Calculated properties

Task: estimate the DD-PBE0 on HSE06 geometries result for the point defect Co_Ti in anatase TiO2 [#141] (charge +1, spin 1, about Cs symmetry, nucleus: Ti with 6 O at 1.93 to 1.97 Å, 3.72 Å from the atom with the most spin) (remark: not checked against measurements; a lower, rearranged state exists).
Answer: ⁴⁷Ti quadrupolar coupling constant 10.7 MHz